| Formula | Symmetry | Case | Functional | Remark | Result |
|---|---|---|---|---|---|
| Bi2IBr | C2/m | temperature: 600, bands: hse06, doping: 20 | Boltzmann transport in two models of scattering (r2SCAN's bands fitted to HSE06's, with spin-orbit coupling) | - | two-signed S(600 K) -4 μV K⁻¹ |
| BiTeI | P3m1 | temperature: 600, bands: hse06, doping: 20 | Boltzmann transport in two models of scattering (r2SCAN's bands fitted to HSE06's, with spin-orbit coupling) | - | two-signed S(600 K) 0 μV K⁻¹ |
| tetragonal SrNd₃ON₃ | P4/mmm, #123 | temperature: 600, doping: 20 | r2SCAN meta-GGA | 4f levels left out | two-signed S(600 K) 0 μV K⁻¹; ratio of best-axis to polycrystalline power factor (p-type) 1.30 |